Calculated properties

[r2SCAN] Pd3Al7 (No. 229) (remark: doubtful: it includes the strain energy of another functional's geometry): energy of formation = -0.54 eV per atom
[r2SCAN+rVV10] PbCdO2 (Pmma) (remark: doubtful: it includes the strain energy of another functional's geometry): energy of formation = -1.18 eV per atom
[PET-OMAD-S (machine-learned potential)] vacancy-ordered double perovskite Cs2SnBr6 (No. 225): energy of formation = -1.40 eV per atom
[LDA] WHfS3Te (No. 187) (remark: doubtful: it includes the strain energy of another functional's geometry): energy of formation = -0.93 eV per atom